Calculations on YMgRu [P-62m] with r²SCAN yield an absorption of a small sphere in water (400 to 700 nm) of 14 μm²/μm³ and an absorption of a small sphere in water (700 to 1350 nm) of 4.0 μm²/μm³.